Simulation summary

DFT (r2SCAN) predicts that Ba2TiVS6(10-10) surface (space group P-3m1) has a surface energy of 0.29 J/m². DFT (r2SCAN) predicts that Zr3AlO (space group Cmcm) has an elongation of the equilibrium shape of 1.08, a flatness of the equilibrium shape of 1.08, a share of the equilibrium shape on its main form of face of 26.2 %, a mean surface energy of the equilibrium shape of 1.77 J/m², a formation energy of a 5 nm particle of -1.175 eV per atom and a sphericity of the equilibrium shape of 0.95. DFT (r2SCAN) gives the boron interstitial in high-temperature barium metasilicate (remark: with the framework broken) a binding energy of one added B atom of -3.33 eV. DFT (r2SCAN) predicts that the (110) surface of Ba2BiScO6 (space group Fm-3m) (on: anion) has an adsorption energy of H on an anion of -2.41 eV. the study of adsorption in HSE06 (starting from r²SCAN's structures) gives Hf2ZrO(021) surface (space group Cc) an adsorption energy of H by HSE06 of -1.45 eV. DFT (r2SCAN) predicts that Y2Ni3Si5 (space group Ibam) has a shear modulus of 84 GPa and a Young's modulus of 211 GPa. DFT (r2SCAN) gives W2Al(11-20) surface (space group P-3m1) an adsorption energy of whole N2 in r2SCAN of -1.39 eV. DFT (r2SCAN) predicts that Nb4V3 (space group Fmmm) (NSP calculation) has a calculated band gap of 0.00 eV. DFT (r2SCAN) gives Zn2Ni3SbO8(100) surface (space group P4332) a surface energy of 1.24 J/m². PET-MAD predicts that tetragonal perovskite barium titanium oxide(210) surface has an adsorption energy of whole CH4 by a learned potential, which relaxed the structures of -0.38 eV. DFT (r2SCAN) gives the (10-10) surface of hexagonal LiZnSb (space group P63mc) an adsorption energy of whole H2 in r2SCAN of -0.07 eV. DFT (r2SCAN) gives the (211) surface of TmNiB4 (space group Pbam) (remark: on (211), S next to B and Tm, H to Tm, at a higher saddle than the lowest, with the bond at 1.45 Å) a transition-state energy for splitting H2S in r2SCAN of -0.131 eV. DFT (r2SCAN) gives Sr2InTaO6(110) surface (space group I4/m) a surface energy of 1.25 J/m². DFT (r2SCAN) gives a neutral Pt vacancy in Pt3Ga7 (space group Im-3m) a change of the net moment by a vacancy of 0.00 μB. As measured, AlAs (F-43m) has a band gap of 2.16 eV (cubic, indirect). G₀W₀@r²SCAN gives zinc-blende AlAs (space group F-43m) a calculated band gap by G0W0 of 2.44 eV. hybrid DFT (HSE06) predicts that Bi4Si5CO18 (space group Pm) has a formation energy of -2.10 eV per atom. DFT (r2SCAN) predicts that CuAu-ordered Ga2AsP (space group P-4m2) has an energy of the cheapest swap of two unlike atoms of 2.90 eV. r²SCAN+rVV10 predicts that beta-NaFeO2-type lithium gallium sulfide(010) surface has an ionization energy of 6.60 eV. DFT (r2SCAN) predicts that Nb3W5 (space group Im-3m) has a formation energy of -0.05 eV per atom. DFT (r2SCAN) predicts that TiMoN2(20-21) surface (space group P-6m2) has a surface energy of 1.86 J/m². DFT (r2SCAN) gives ilmenite-type NiMnO3 (space group R-3) an elongation of the equilibrium shape of 1, a flatness of the equilibrium shape of 1.558, a share of the equilibrium shape on its main form of face of 42 %, a mean surface energy of the equilibrium shape of 1.40 J/m², a formation energy of a 5 nm particle of -1.638 eV per atom and a sphericity of the equilibrium shape of 0.91. DFT (r2SCAN) gives Cu4Zn3Ga2(11-20) surface (space group R-3m) a work function of 4.72 eV. r²SCAN+rVV10, harmonic predicts that Ag2BeSiS4 (space group I-4) has a lowest optical phonon at Γ (negative if imaginary) by r2SCAN of 36 cm⁻¹, a highest phonon at Γ without the LO shift by r2SCAN of 531 cm⁻¹, a lowest phonon among the waves that double the cell (negative if imaginary) by r2SCAN of 34 cm⁻¹, a most imaginary phonon (negative, or 0 if there is none) by r2SCAN of 0 cm⁻¹, a top of the phonon spectrum by r2SCAN of 577 cm⁻¹ and a mean phonon frequency by r2SCAN of 262 cm⁻¹. r²SCAN+rVV10 gives RbAgHfTe3(001) surface (space group P21/m) a surface energy of 0.37 J/m². r²SCAN+rVV10 gives sodium tetrachlorozincate (space group Pnma) a density of 2.47 g/cm³, an energy above competing phases of -12 meV/atom and a cohesive energy of 3.16 eV/atom. RPA, on RPBE's structures gives ZrZnGa2(111) surface (space group P4/mmm) (sites: 1) an adsorption energy of H in the RPA of -0.31 eV. DFT (PBEsol) gives NiPdTe (space group Pnma) a magnetic moment of 0.00 μB per atom. DFT (r2SCAN) predicts that benitoite-type BaSi4O9 has a density of 3.80 g/cm³, an energy above competing phases of 9 meV/atom and a cohesive energy of 6.41 eV/atom. r²SCAN+U predicts that Sr16Mn7RuMo8O48 (space group P-1) has a bulk modulus of 142 GPa. DFT (PBEsol) gives MgZr3O (space group Cmcm) a magnetic moment of 0.00 μB per atom. DFT (r2SCAN) predicts that PbCu3Ni4V16O48 (space group C2) has a bulk modulus of 65 GPa. DFT (r2SCAN) predicts that Lu3HgN(211) surface (space group Pm-3m) has a work function of 3.25 eV.